{"compound": "Ca2Cu3Si(010)", "space_group": "Cm, monoclinic", "system": "top layer Ca2Cu3Si, then Ca2Cu3Si", "method": "r²SCAN", "surface energy [J/m2]": 1.10}
{"compound": "CuAs2O6(100)", "space_group": "C2/c, monoclinic", "system": "top layer half a layer of Cu, then O", "method": "r²SCAN", "surface energy [J/m2]": 0.60}
{"compound": "Mg3Pd4In(114)", "space_group": "I4/mmm, tetragonal", "system": "top layer Mg3Pd4In, then Mg3Pd4In", "method": "r²SCAN", "surface energy [J/m2]": 1.14}
{"compound": "Mg5Rh4Au(101)", "space_group": "P4/mmm, tetragonal", "system": "top layer MgRh, then MgRh and MgAu", "method": "r²SCAN", "surface energy [J/m2]": 1.74}
{"compound": "SmH3", "space_group": "P-3c1", "system": "(0001) surface, ending in 3 H over H", "method": "r²SCAN", "surface energy [J/m2]": 0.59}
{"compound": "Sr2Pb2EuCu3O8", "space_group": "P4/mmm", "system": "(101) surface, ending in half a plane of Eu over PbO", "method": "r²SCAN", "surface energy [J/m2]": 0.92}
{"compound": "Pr2Ta2O7Cl2(100)", "space_group": "C2/m, monoclinic", "system": "top layer Cl (out of OCl), then Pr, O (out of OCl) and O", "method": "r²SCAN", "surface energy [J/m2]": 0.73}
{"compound": "Li4P2O8·4H2O", "space_group": "P21/c", "system": "(100) surface, ending in H over LiO", "method": "r²SCAN", "surface energy [J/m2]": 0.29}
{"compound": "CdInPSe(11-20)", "space_group": "R3m, rhombohedral", "system": "top layer CdInPSe, then CdInPSe", "method": "r²SCAN+rVV10", "surface energy [J/m2]": 0.65}
{"compound": "fluorite-type PtGa2", "space_group": "Fm-3m", "system": "(110) surface, ending in PtGa2 over PtGa2", "method": "r²SCAN", "surface energy [J/m2]": 1.13}
{"compound": "Ba3MgO", "space_group": "Pm-3m", "system": "(110) surface, ending in half a plane of BaMgO over 2 Ba", "method": "r²SCAN+rVV10", "surface energy [J/m2]": 0.55}
{"compound": "Ba2SrAs4(100)", "space_group": "Fdd2, orthorhombic", "system": "top layer As, then As and Ba2Sr", "method": "r²SCAN+rVV10", "surface energy [J/m2]": 0.63}
{"compound": "NH4LiSO4", "space_group": "Pna21", "system": "(110) surface, ending in O over 2 H", "method": "r²SCAN", "surface energy [J/m2]": 0.32}
{"compound": "ZrNi4Sn(100)", "space_group": "F-43m, cubic", "system": "top layer half a layer of Zr, then 2 Ni", "method": "r²SCAN", "surface energy [J/m2]": 1.77}
{"compound": "CeNiAs(0001)", "space_group": "P-6m2, hexagonal", "system": "top layer half a layer of Ce, then NiAs", "method": "r²SCAN", "surface energy [J/m2]": 1.42}
{"compound": "2H-NbS2(0001)", "system": "top layer S, then Nb", "method": "r²SCAN+rVV10", "surface energy [J/m2]": 0.20}
{"compound": "YRh2Si2", "space_group": "I4/mmm", "system": "(103) surface, ending in Rh over Si", "method": "r²SCAN", "surface energy [J/m2]": 1.73}
{"compound": "BaSrMg2", "space_group": "Fm-3m", "system": "(100) surface, ending in half a plane of Mg over BaSr", "method": "r²SCAN", "surface energy [J/m2]": 0.59}
{"compound": "Ca3IrO6", "space_group": "P21/c", "system": "(010) surface, ending in O over O", "method": "r²SCAN", "surface energy [J/m2]": 1.26}
{"compound": "Na2SrMg(PO4)2(001)", "space_group": "C2/c, monoclinic", "system": "top layer half a layer of Sr, then O", "method": "r²SCAN", "surface energy [J/m2]": 0.89}
{"compound": "Mg3Ta2O8(001)", "space_group": "C2/c, monoclinic", "system": "top layer half a layer of Mg, then 2 O", "method": "r²SCAN", "surface energy [J/m2]": 0.93}
{"compound": "LaCo2As2(001)", "space_group": "I4/mmm, tetragonal", "system": "top layer half a layer of La, then As", "method": "r²SCAN", "surface energy [J/m2]": 1.00}
{"compound": "Fe6AlSi(112)", "space_group": "P4/mmm, tetragonal", "system": "top layer Fe6AlSi, then Fe6AlSi", "method": "r²SCAN", "surface energy [J/m2]": 2.13}
{"compound": "V4SiSb2(110)", "space_group": "I4/mcm, tetragonal", "system": "top layer half a layer of Sb, then 2 V", "method": "r²SCAN", "surface energy [J/m2]": 1.15}
{"compound": "K6Pb2O5(203)", "space_group": "P-1, triclinic", "system": "top layer Pb (out of PbO), then half a layer of K12Pb2O8, O (out of PbO) and PbO", "method": "r²SCAN", "surface energy [J/m2]": 0.39}
{"compound": "Sc2(SO4)3", "space_group": "R-3c", "system": "(01-12) surface, ending in O over SO2", "method": "r²SCAN", "surface energy [J/m2]": 0.49}
{"compound": "C5A3 (Ca5Al6O14)", "system": "(010)-oriented surface, top layer 2 O (out of CaO2), then half a layer of Al2O2, Ca (out of CaO2) and 2 O", "method": "r²SCAN", "surface energy [J/m2]": 1.50}
{"compound": "Gd2S3-type Y2O3(100)", "system": "top layer O, then 2 O", "method": "r²SCAN", "surface energy [J/m2]": 0.91, "measured": "Y2O3 (cubic, Ia-3): mean surface energy 1.66 J/m² (surface enthalpy)"}
{"compound": "BaNb2O3(PO4)2(10-14)", "space_group": "R-3c, rhombohedral", "system": "top layer O, then O, O and Nb", "method": "r²SCAN", "surface energy [J/m2]": 1.09}
{"compound": "In4Te3(100)", "space_group": "Pnnm, orthorhombic", "system": "top layer In, then InTe3", "method": "r²SCAN+rVV10", "surface energy [J/m2]": 0.47}
{"compound": "A15 V3Co(110)", "system": "top layer half a layer of V, then V and Co", "method": "r²SCAN", "surface energy [J/m2]": 3.42}
{"compound": "CsCl-type NiIn(111)", "system": "top layer half a layer of Ni, then In", "method": "r²SCAN", "surface energy [J/m2]": 1.20}